{"formula": "amorphous-phase Si4O5N2", "case": "reaction Si-N + H2O → Si-OH + H-N of one molecule with one Si-N bond, average of 3 typical bonds", "xc": "PBE0-D3(BJ) on r2SCAN+rVV10 geometries", "remark": "barely checked against measurements; a learned potential made the glass; probably about 0.2 eV too low, to judge by coupled cluster on molecules; at some sites the attacked bond doesn't fully break; at some sites a higher saddle may lie on the way; at some sites it includes the molecule's move from another atom, where it may react more easily", "barrier height from the molecule's lowest-energy configuration adjacent to the bond [eV]": 1.91}
{"formula": "alpha-quartz SiO2", "case": "Vac_Si, -1 charge state, S = 1/2, symmetry close to C1", "xc": "HSE", "remark": "this charge is never the stable one", "net spin magnetization summed over all O sites [electrons]": 1.00, "net spin magnetization summed over all Si sites [electrons]": 0.00}